First-principles data

## trigonal B₃N₂As in P3m1, pressure: 8 GPa
DFT-r2SCAN results
ρλ along the c-axis: 44.00 10⁻¹⁶ Ω m²

## hexagonal PtGa in P6₃/mmc
DFT-r2SCAN results
ρλ along the c-axis: 26.66 10⁻¹⁶ Ω m²

## hexagonal CaNiCu₄ in P-6m2
DFT-r2SCAN results
ρλ along the c-axis: 11.82 10⁻¹⁶ Ω m²

## TaCdAg in P4/nmm
DFT-PBEsol results
ρλ along the c-axis: 20.96 10⁻¹⁶ Ω m²

## SrCuGa in P63/mmc
DFT-PBEsol results
ρλ along the c-axis: 11.72 10⁻¹⁶ Ω m²

## tetragonal Ni₂ZrGe₂ in I4/mmm
DFT-r2SCAN results
ρλ along the c-axis: 7.958 10⁻¹⁶ Ω m²

## tetragonal HfAuCu in P4/nmm
DFT-r2SCAN results
ρλ along the c-axis: 39.08 10⁻¹⁶ Ω m²

## CaAu2GaGe in I4mm, on the lattice of CaRh2GaGe
DFT-PBEsol results
ρλ along the c-axis: 11.16 10⁻¹⁶ Ω m²